First-principles data

At the r²SCAN+rVV10 level, orthorhombic Mo2SCl2 (Cmcm, orthorhombic) shows a calculated energy gap of 1.27 eV.
At the HSE level, triclinic CrUO5(SO4) (P-1, triclinic) shows a calculated energy gap of 3.32 eV.